Formula, Symmetry, Method, Result
Al₃In₃N₂Sb₄, No. 156, DFT (r2SCAN), ρ_calc 5.164 g/cc; average nearest-neighbour interatomic distance 2.395 Å; lattice parameter a 4.107 Å; lattice parameter c 20.70 Å; mean N-site bond distance (CN = 4) 2.311 Å
Zn₂Si, No. 166, DFT (r2SCAN), ρ_calc 5.444 g/cc; average nearest-neighbour interatomic distance 2.549 Å; lattice parameter a 4.509 Å; lattice parameter c 16.51 Å; Zn-site bond distance averaged over the first neighbor shell 2.958 Å